First-principles data

## PdCo in P3m1, no. 156
DFT-PBEsol results
density of electronic states g(E) within roughly 0.4 eV on either side of the Fermi level: 1.054 states/eV per atom
spin polarization ratio near the Fermi energy: -48.92 %
maximum site-projected spin moment: 1.884 μB
expt.: PdCo (phase not stated): ordered moment 1.97 μB (for Co, neutron diffraction)

## CsAuF6 in R-3m, (11-20) surface, 8.1 Å film
HSE12 results
calculated lowest direct band-gap energy E$_{dir}$: 5.394 eV

## (110)-oriented In$_5$Pt surface in I4/mcm, no. 140, film 10.5 angstroms in thickness
DFT (r2SCAN) results
calculated band gap: 0.00 eV

## Au$_4$Ca$_3$Ge$_2$ in C2/m, no. 12
DFT (r2SCAN) results
minimum atomic pair distance r$_{min}$: 2.568 angstrom